Simulation summary

Formula	Symmetry	Case	Functional	Remark	Result
MgZnO2	I-42d	-	r2SCAN	-	formation energy -2.25 eV per atom
PdBi2	Pa-3	spin polarization neglected	r2SCAN	-	compression modulus 79 GPa
Ho3Pa3Hf2O16	Im-3m	-	HSE06	4f levels left out	theoretical band-gap energy 4.61 eV
YCuSb	P-6m2	-	r2SCAN	-	shear modulus 48 GPa; elastic modulus 121 GPa